Formula  System  Method  Remark  Result
reaction cyclo[C(CH(CH3)2)CHCHC(CH3)(O)CHCH]* → cymene* + O* on Ru(10-15)  cymene: p-cymene  harmonic transition-state theory on optB88-vdW//rev-vdW-DF2  the same calculation in rev-vdW-DF2 missed its lab check on barriers  log10 of the forward rate coefficient in s⁻¹ at 200 °C 11.3; log10 of the forward rate coefficient in s⁻¹ at 300 °C 11.6; log10 of the forward rate coefficient in s⁻¹ at 400 °C 11.8; log10(k_rev/s⁻¹) at 300 °C, per site at unit coverages -0.9
dissociation of adsorbed CH3C(CH2)CH3 into adsorbed CH3C(CH)CH3 and H on Cu(111)  -  harmonic transition-state theory on rev-vdW-DF2  this method missed its lab check on barriers  log10 of the forward rate coefficient in s⁻¹ at 200 °C -1.5; log10 of the forward rate coefficient in s⁻¹ at 300 °C 1.0; log10 of the forward rate coefficient in s⁻¹ at 400 °C 2.7; log10(k_rev/s⁻¹) at 300 °C, per site at unit coverages 6.3; base-10 logarithm of the reactive sticking coefficient at 300 °C -10.7
the reaction HCl* → Cl* + H* on Si-terminated CoSi2(111)  -  harmonic transition-state theory on r²SCAN+rVV10//rev-vdW-DF2  the same calculation in rev-vdW-DF2 missed its lab check on barriers  log10 of the forward rate coefficient in s⁻¹ at 200 °C 10.7; log10 of the forward rate coefficient in s⁻¹ at 300 °C 11.0; log10 of the forward rate coefficient in s⁻¹ at 400 °C 11.1; log10(k_rev/s⁻¹) at 300 °C, per site at unit coverages 0.4; base-10 logarithm of the reactive sticking coefficient at 300 °C -1.3
loss of one I atom from adsorbed WI3 to the surface, forming WI2* and I*, on Si-terminated WSi2(112) in the tetragonal phase  -  harmonic transition-state theory on optB88-vdW//rev-vdW-DF2  the same calculation in rev-vdW-DF2 missed its lab check on barriers  log10 of the forward rate coefficient in s⁻¹ at 200 °C 11.8; log10 of the forward rate coefficient in s⁻¹ at 300 °C 11.9; log10 of the forward rate coefficient in s⁻¹ at 400 °C 11.9; log10(k_rev/s⁻¹) at 300 °C, per site at unit coverages 10.1
the reaction SiCl4* → SiCl3* + Cl* on Rh(211)  -  harmonic transition-state theory on r²SCAN+rVV10//rev-vdW-DF2  the same calculation in rev-vdW-DF2 missed its lab check on barriers; the saddle is mainly another motion than the bond's breaking; the slab's lower magnetic state isn't used; further bonds break past the saddle  log10 of the forward rate coefficient in s⁻¹ at 200 °C 11.4; log10 of the forward rate coefficient in s⁻¹ at 300 °C 11.6; log10 of the forward rate coefficient in s⁻¹ at 400 °C 11.7; log10(k_rev/s⁻¹) at 300 °C, per site at unit coverages -9.9; base-10 logarithm of the reactive sticking coefficient at 300 °C 0.0
dissociation of adsorbed MoHF4 into adsorbed MoF4 and H on Mo(110)  -  harmonic transition-state theory on r²SCAN+rVV10//rev-vdW-DF2  the same calculation in rev-vdW-DF2 missed its lab check on barriers  log10 of the forward rate coefficient in s⁻¹ at 200 °C 12.2; log10 of the forward rate coefficient in s⁻¹ at 300 °C 12.2; log10 of the forward rate coefficient in s⁻¹ at 400 °C 12.2; log10(k_rev/s⁻¹) at 300 °C, per site at unit coverages 6.7
Si2H6* + I* → SiH3SiH2* + HI* on the Si-terminated (10-11) surface of hexagonal MoSi2  -  harmonic transition-state theory on rev-vdW-DF2  this method missed its lab check on barriers; the surface itself rearranges  log10 of the site-normalized forward rate constant in s⁻¹ at unit coverages, 200 °C -3.1; log10 of the site-normalized forward rate constant in s⁻¹ at unit coverages, 300 °C -0.5; log10 of the site-normalized forward rate constant in s⁻¹ at unit coverages, 400 °C 1.4
elementary step CHOH* + * → CH* + OH* on Ir(211)  -  harmonic transition-state theory on r²SCAN+rVV10//rev-vdW-DF2  the same calculation in rev-vdW-DF2 missed its lab check on barriers  log10 of the forward rate coefficient in s⁻¹ at 200 °C 4.2; log10 of the forward rate coefficient in s⁻¹ at 300 °C 5.6; log10 of the forward rate coefficient in s⁻¹ at 400 °C 6.6; log10(k_rev/s⁻¹) at 300 °C, per site at unit coverages -1.8
reaction Ir(acac)* + H* → Ir* + Hacac* on Si-terminated IrSi(011) (axes b < a < c)  Hacac: acetylacetone (enol), acac: acetylacetonate  harmonic transition-state theory on optB88-vdW//rev-vdW-DF2  the same calculation in rev-vdW-DF2 missed its lab check on barriers  log10 of the site-normalized forward rate constant in s⁻¹ at unit coverages, 200 °C -2.3; log10 of the site-normalized forward rate constant in s⁻¹ at unit coverages, 300 °C 0.4; log10 of the site-normalized forward rate constant in s⁻¹ at unit coverages, 400 °C 2.3; log10(k_rev/s⁻¹) at 300 °C, per site at unit coverages 8.1
the reaction SiClF2* → SiClF* + F* on Ni-terminated δ-Ni2Si(100) (axes b < a < c)  -  harmonic transition-state theory on r²SCAN+rVV10//rev-vdW-DF2  the same calculation in rev-vdW-DF2 missed its lab check on barriers  log10 of the forward rate coefficient in s⁻¹ at 200 °C 0.9; log10 of the forward rate coefficient in s⁻¹ at 300 °C 3.0; log10 of the forward rate coefficient in s⁻¹ at 400 °C 4.4; log10(k_rev/s⁻¹) at 300 °C, per site at unit coverages 8.5
RuI3* ⟶ RuI2* + I* dissociation on the mixed Ru/Si-terminated (110) facet of RuSi (CsCl type)  -  harmonic transition-state theory on rev-vdW-DF2  this method missed its lab check on barriers  log10 of the forward rate coefficient in s⁻¹ at 200 °C 10.2; log10 of the forward rate coefficient in s⁻¹ at 300 °C 10.6; log10 of the forward rate coefficient in s⁻¹ at 400 °C 10.9; log10(k_rev/s⁻¹) at 300 °C, per site at unit coverages 10.6
reaction AlH(hfac)* → Al(hfac)* + H* on Al-terminated θ-CuAl2(001)  hfac: hexafluoroacetylacetonate  harmonic transition-state theory on RPBE//rev-vdW-DF2  the saddle has no imaginary mode on a rigid slab  log10 of the forward rate coefficient in s⁻¹ at 200 °C 4.7; log10 of the forward rate coefficient in s⁻¹ at 300 °C 6.1; log10 of the forward rate coefficient in s⁻¹ at 400 °C 7.2; log10(k_rev/s⁻¹) at 300 °C, per site at unit coverages 12.4
reaction Ta((CH3)3CN)(CH3NCH2)(N(CH3)2)2* → Ta((CH3)3CN)(N(CH3)2)2* + CH3NCH2* on Si-terminated TaSi2(10-12)  -  harmonic transition-state theory on RPBE//rev-vdW-DF2  -  log10 of the forward rate coefficient in s⁻¹ at 200 °C 0.5; log10 of the forward rate coefficient in s⁻¹ at 300 °C 2.6; log10 of the forward rate coefficient in s⁻¹ at 400 °C 4.1; log10(k_rev/s⁻¹) at 300 °C, per site at unit coverages -3.2
Ti(NH3)I3* dissociation to Ti(NH3)I2* + I* on the TiN(100) surface exposing both N and Ti  -  harmonic transition-state theory on r²SCAN+rVV10//rev-vdW-DF2  the same calculation in rev-vdW-DF2 missed its lab check on barriers  log10 of the forward rate coefficient in s⁻¹ at 200 °C 6.5; log10 of the forward rate coefficient in s⁻¹ at 300 °C 7.7; log10 of the forward rate coefficient in s⁻¹ at 400 °C 8.5; log10(k_rev/s⁻¹) at 300 °C, per site at unit coverages 12.1
SiHF3* → SiF3* + H* on the Si-terminated NiSi2(111) surface  -  harmonic transition-state theory on RPBE//rev-vdW-DF2  -  log10 of the forward rate coefficient in s⁻¹ at 200 °C 3.9; log10 of the forward rate coefficient in s⁻¹ at 300 °C 5.2; log10 of the forward rate coefficient in s⁻¹ at 400 °C 6.2; log10(k_rev/s⁻¹) at 300 °C, per site at unit coverages 2.3; base-10 logarithm of the reactive sticking coefficient at 300 °C -10.9
reaction SiHOCH(CH2N(CH3)2)(CH3)* → SiOCH(CH2N(CH3)2)(CH3)* + H* on Ni/Si-terminated NiSi(010) (axes b < a < c)  -  harmonic transition-state theory on rev-vdW-DF2  this method missed its lab check on barriers; the surface itself rearranges; the barrier may be too low, as DFT didn't follow the whole path  log10 of the forward rate coefficient in s⁻¹ at 200 °C 6.9; log10 of the forward rate coefficient in s⁻¹ at 300 °C 8.1; log10 of the forward rate coefficient in s⁻¹ at 400 °C 8.9; log10(k_rev/s⁻¹) at 300 °C, per site at unit coverages 5.3
dissociation of adsorbed CH2C(C)NH2 into adsorbed CHC(C)NH2 and H on Co(0001)  -  harmonic transition-state theory on RPBE//rev-vdW-DF2  -  log10 of the forward rate coefficient in s⁻¹ at 200 °C 8.2; log10 of the forward rate coefficient in s⁻¹ at 300 °C 9.1; log10 of the forward rate coefficient in s⁻¹ at 400 °C 9.8; log10(k_rev/s⁻¹) at 300 °C, per site at unit coverages 7.9
fragmentation of surface-bound Al(CH3CH(CH2)CH3)(acac) into Al(CH3CH(CH2)CH3) and acetylacetonate adsorbates on Al3Sc(111) terminated by aluminum and scandium  acac: acetylacetonate  harmonic transition-state theory on optB88-vdW//rev-vdW-DF2  the same calculation in rev-vdW-DF2 missed its lab check on barriers; DFT didn't follow the whole path  log10 of the forward rate coefficient in s⁻¹ at 200 °C 7.5; log10 of the forward rate coefficient in s⁻¹ at 300 °C 8.4; log10 of the forward rate coefficient in s⁻¹ at 400 °C 9.1; log10(k_rev/s⁻¹) at 300 °C, per site at unit coverages 8.8
reaction Ti(N(CH3)2)2Cl* → Ti(N(CH3)2)Cl* + N(CH3)2* on Si-terminated C54-TiSi2(111)  -  harmonic transition-state theory on rev-vdW-DF2  this method missed its lab check on barriers  log10 of the forward rate coefficient in s⁻¹ at 200 °C 12.3; log10 of the forward rate coefficient in s⁻¹ at 300 °C 12.4; log10 of the forward rate coefficient in s⁻¹ at 400 °C 12.5; log10(k_rev/s⁻¹) at 300 °C, per site at unit coverages 10.2
the reaction H2* → 2 H* on Si-terminated MnP-type RhSi(011) (axes b < a < c)  -  harmonic transition-state theory on RPBE//rev-vdW-DF2  DFT didn't follow the whole path  log10 of the forward rate coefficient in s⁻¹ at 200 °C 6.7; log10 of the forward rate coefficient in s⁻¹ at 300 °C 7.3; log10 of the forward rate coefficient in s⁻¹ at 400 °C 7.7; log10(k_rev/s⁻¹) at 300 °C, per site at unit coverages 6.7; base-10 logarithm of the reactive sticking coefficient at 300 °C -5.0